Calculated properties

crystal & space group & case & functional & remark & result \\
\hline
Lu$_4$NiGa$_{12}$ & No. 229 & Zr incorporated on the Lu sublattice (ZrLu), 1 of 8 replaced & PET-OMat-S (machine-learned potential) & - & ΔE$_{sub}$ 0.22 eV \\
Cs4AgI3 & Cmmm & Hg substituting for Ag, 1 in 4 & HLE17 & - & calculated largest energy gap near the Fermi level 2.167 eV; calculated energy separation between the highest filled and lowest empty states 0.613 eV \\
Nb2Sn & I4/mmm & neutral Nb vacancy, 27-atom cell, Nb-rich & HSE06 & doubtful: it includes the strain energy of another functional's geometry & energy of formation 2.49 eV \\
AgGaO2 & Pna21 & (100) surface, 13.6 Å film & optB86b-vdW & - & E$_{vac}$ − E$_{CBM}$ 5.51 eV \\
Mg$_2$HfTiP$_3$N & No. 12 & - & PBEsol & - & average volume per atom 16.3 Å³ per atom \\
Hf$_2$Ti$_2$SnS$_{10}$ & - & As incorporated on the S sublattice (AsS) (next to 1 Sn and 2 Ti) in a sheet, 1 of 30 replaced & HSE06 & doubtful & ΔE$_{sub}$ 2.67 eV \\
C40 TaSi2 & P6422 & (11-20) surface, 5.6 Å film & PBEsol & - & E$_{surf}$ 2.59 J m-2 \\
Sr$_2$NF & - & (001) slab, film thickness ~13 Å & SG4 & - & E$_{vac}$ − E$_{CBM}$ 1.29 eV \\